{"formula": "Re2Sc2B2C", "sg": "C2/m", "xc": "PBEsol+DMFT at 600 K with a fixed double counting, paramagnetic", "DMFT bandgap Eg in the PM phase [eV]": 0.0, "DFT+DMFT mass enhancement factor": 1.03, "DMFT Sommerfeld coefficient Cel/T per formula unit [mJ/(mol K²)]": 4.1, "largest instantaneous local magnetic moment along one axis from DMFT [μB]": 1.67, "largest long-lived local moment along one axis in paramagnetic DMFT [μB]": 0.04}
{"formula": "NiMo4Zr9", "sg": "P6_3/mmc", "xc": "DFT-r2SCAN", "net magnetic moment μ [μB/atom]": 0.0}
{"formula": "arsenopyrite-type RuSbTe", "xc": "DFT-r2SCAN", "calculated electronic band gap [eV]": 0.7, "measured": "band gap = 0.5 eV"}
{"formula": "Al2SiTe", "sg": "I-42d", "xc": "a photovoltaic cell's simulation (drift-diffusion, with HSE06's gap and AMSET on r2SCAN's bands)", "η_cell under lamp irradiation [%]": 3.7, "FF (lamp illumination) [%]": 61, "Isc per watt of incident lamp light [mA/W]": 154, "open-circuit voltage under lamp illumination [V]": 0.39}